Calculated properties

Q: What does rev-vdW-DF2 give for boron monoselenide (No. 166) (+0.8% equibiaxial strain in (0001))?
A: The V/N is 16.5 Å³ per atom.

Task: estimate the r2SCAN-L result for YHfNi (No. 129).
Answer: formation energy per atom -0.31 eV atom⁻¹

Q: What does PET-OMAD-S (machine-learned potential) give for LiAgSc2Te4 (No. 82)?
A: The bulk modulus B is 34 GPa.

Task: estimate the LDA result for SrCuAsF (P4/nmm) (remark: doubtful: it includes the strain energy of another functional's geometry).
Answer: formation energy per atom -1.87 eV atom⁻¹